Simulation summary

According to r2SCAN, RhAl3(110) surface in P4/mmm (8.1-Å-thick slab) (remark: doubtful: it includes the strain energy of another functional's geometry) has a surface energy of 1.65 J/m².

At the MACE-MPA-0 (machine-learned potential) level, the (010) surface of BaSr in Cmmm (16.8 Å film) shows a surface energy of 0.26 J/m².

According to GFN1-xTB (tight binding), GeSi13 in R3m has a bulk modulus of 83 GPa.

At the r2SCAN level, Ga4AlP5 in Imm2 (remark: doubtful: it includes the strain energy of another functional's geometry) shows a formation energy of -0.56 eV per atom.

According to PBE, LaScYSbO6 in R3 has a density of 5.427 g/cm³, a mean distance to the nearest neighbour of 2.207 Å, a lattice constant a of 5.891 Å, a lattice constant c of 14.98 Å, a mean distance from Y to its 6 nearest neighbours of 2.307 Å and a mean distance from Sb to its 6 nearest neighbours of 2.330 Å.

At the MACE-MPA-0 (machine-learned potential) level, YCoNi4 in Cmmm shows a bulk modulus of 144 GPa.

According to PBE+D3, Li2ZnSiGeO6 in P2 has a volume of 13.7 Å³ per atom.

At the PBEsol level, the (010) surface of NiCu5 in C2/m (3.8 Å film) shows a work function of 4.71 eV.

According to PW91, Sr2HfRuO6(100) surface in I4/m (5.6-Å-thick slab) has a net magnetic moment of 0.20 μB per atom.

At the PET-OMAD-S (machine-learned potential) level, SnSiC2 in P3m1 shows a volume of 13.1 Å³ per atom.

According to AM05, the neutral point defect Va_Al in RuCuAl4 in P4/mmm (24-site supercell) has a density of states within about 0.4 eV of the Fermi level of 0.367 states/eV per atom.

At the PET-OMAD-S (machine-learned potential) level, Sr3CaSi8 in C222 shows a shear modulus (Hill average) of 38.64 GPa, a Young's modulus (Hill average) of 94.62 GPa, a highest zone-centre vibration of the computed cell of 452.2 cm⁻¹, an energy of mixing from SrSi2 and CaSi2 in the I41/amd structure of 3.567 meV/atom, a Poisson's ratio (Hill average) of 0.225 and a longitudinal speed of sound in a polycrystal of 5.661 km/s.

At the revTPSS level, the neutral point defect Va_Sb in MgSb2O6 in P42/mnm (36-site supercell) shows a net spin moment of the cell of 5 μB and a largest spin moment on one atom of 0.636 μB.

At the r2SCAN level, the neutral point defect In_Ag in chalcopyrite AgInSe2 (32-site supercell) shows a computed gap between filled and empty levels of 0.000 eV.

At the vdW-DF-cx level, a neutral Ir-on-B antisite (next to 1 Cu, 4 Ir and 2 Pd) in Ir2PdCuB2 in Cc (24-atom cell) shows a density of states within about 0.4 eV of the Fermi level of 0.473 states/eV per atom.

According to r2SCAN, the (010) surface of Sc4InN5 in Immm (9.0 Å film) has a computed smallest direct gap of 1.182 eV.

According to r2SCAN, Ag2CuSn in Pmn21 has a density of states within about 0.4 eV of the Fermi level of 0.248 states/eV per atom.

According to rev-vdW-DF2, a sheet of SnPt3S2Se6 in P2/m (1L) (remark: doubtful: it includes the strain energy of another functional's geometry) has a formation energy of -0.30 eV per atom.

At the PBEsol level, the (11-20) surface of FePdSi4 in R-3m (3.8 Å film) shows a computed band gap of 0.00 eV.

According to PBE+D3, a sheet of SnSSe in C2/m (1 layer) has an electron affinity of 5.34 eV.

According to r2SCAN, Ta2NbCr3N6 in P31m has a net magnetic moment of 0.39 μB per atom.

At the WC level, C54 TiSi2(001) surface (6.4-Å-thick slab) (remark: doubtful: it includes the strain energy of another functional's geometry) shows a surface energy of 2.12 J/m².

At the PET-OMat-S (machine-learned potential) level, Heusler TaRu2Al(110) surface in Fm-3m (8.7-Å-thick slab) shows a surface energy of 2.63 J/m².

At the PBEsol level, the neutral point defect Va_Hf in HfTi3O8 in P-4m2 (48-site supercell) shows a net spin moment of the cell of 3.927 μB and a largest spin moment on one atom of 0.626 μB.

According to PBEsol, B2NP(11-20) surface in R3m (4.3-Å-thick slab) has a mean distance to the nearest neighbour of 1.610 Å, a distance between the film's outermost nuclei of 3.602 Å and a shortest distance between two atoms of 1.447 Å.

According to PBE, TiO2-II(010) surface in Pbcn (5.5-Å-thick slab) (remark: doubtful: it includes the strain energy of another functional's geometry) has a surface energy of 0.76 J/m². As measured, TiO2 (rutile, P42/mnm) has a mean surface energy of 2.2 J/m² (surface enthalpy).

According to PBEsol, SnGeSi2O8 in P1 has a density of 3.364 g/cm³, a mean distance to the nearest neighbour of 1.683 Å, a lattice constant a of 5.037 Å, a lattice constant b of 5.038 Å, a lattice constant c of 7.305 Å and a mean distance from Ge to its 4 nearest neighbours of 1.752 Å.

According to PBE, CaCrO4(110) surface in I41/amd (7.8-Å-thick slab) (remark: doubtful) has a surface energy of 0.40 J/m².

According to PBE, the (010) surface of BiVN2F2 in Cmmm (11.3 Å film) has a density of states within about 0.2 eV of the Fermi level of 0.544 states/eV per atom, a spin polarisation near the Fermi level of 47.26 % and a largest spin moment on one atom of 0.881 μB.

According to r2SCAN, the point defect Sn_Ga (site 3 of 3) in InGa3N4 in P3m1 (16.7% Sn substitution) has a lattice constant a of 3.307 Å, a lattice constant c of 11.04 Å, a mean distance from the doped site to its 4 nearest neighbours of 2.169 Å and a change in volume per atom of 4.997 %.

According to PBE0@PBE, HfSnO4(001) surface in P21/c (8.1-Å-thick slab) has an ionization potential of 8.26 eV.

According to PBE, TaNbC2 in P-6m2 has a bulk modulus of 280 GPa.